First-principles data

formula; space group; case; method; remark; result
titanium aluminum carbide Ti₈AlC₄; P6₃/mmc, #194; -; DFT-r2SCAN; -; net spin moment 0.00 μB per atom
kagome-staircase Ni₃V₂O₈; -; -; DFT-r2SCAN; the magnetic order is undecided; net spin moment 0.15 μB per atom
alpha-SnS; Pnma; scheme: MBD-FI, parts: layers; HSE06+TS (on r2SCAN+rVV10's structures); -; HSE06+TS exfoliation energy 33.0 meV/Å^2
Tb-Ag-Ga compound TbAgGa₂; Cmcm, #63; (041) surface plane; DFT-r2SCAN; -; E_surf 1.19 J m-2
Li-Pd-Bi compound LiPd₂Bi; Fm3̄m, #225; -; r2SCAN+rVV10; -; mean atomic volume 16.9 Å3/atom
Mg3Zr2O7; Cmcm; -; DFT-r2SCAN; -; formation enthalpy -3.18 eV per atom
potassium selenide K₂Se₂; P6̄2m, #189; -; DFT-r2SCAN; -; K_0 17 GPa
SbB₃O₆; C2, #5; -; DFT-r2SCAN; -; net spin moment 0.00 μB per atom